Simulation summary

Mg2Zn3O5 (Cm), on the lattice of Cd2Zn3O5 / DFT (PBEsol) / calculated Eg^dir: 1.213 eV [observed: Zn0.6Mg0.4O (alloy, wurtzite, P63mc): optical gap 4.35 eV (film, 298 K, direct-gap plot, excitonic edge, barrier layer, optical transmittance)]
Sc2InAl2N5 (R-3m) / DFT (PBEsol) / calculated Eg^dir: 1.663 eV
K2Li2SSe (P4mm) / hybrid DFT (HSE06) / calculated Eg^dir: 3.820 eV
LiHfNO (Pmmn) / hybrid DFT (HSE06) / calculated Eg^dir: 3.146 eV
Ba5Sb2OSe (P4/mmm) / LDA (VWN) / calculated Eg^dir: 0.522 eV
CaTl2I4 (C2/m) / hybrid DFT (HSE06) (remark: doubtful: the cell's symmetry or starting geometry may have kept it from a lower structure) / calculated Eg^dir: 3.549 eV
Sn2TiS2Se4 (P-3m1) / r2SCAN+SOC / calculated Eg^dir: 0.251 eV
Hf2S3Se (Pm), -2.25% biaxial strain in the (100) plane / r2SCAN+D3(BJ) / calculated Eg^dir: 0.980 eV
RbCsTl2BrCl3 (Pm) / LAK / calculated Eg^dir: 3.737 eV
Ba2LaTaO6 (C2/m) / ωB97X / calculated Eg^dir: 10.32 eV
SrCaCdAsSb (Cmc21), +2% uniaxial strain along [100], other dimensions held / DFT (r2SCAN) / calculated Eg^dir: 0.966 eV
Ba2AuN (R3m) / M08-HX / calculated Eg^dir: 3.547 eV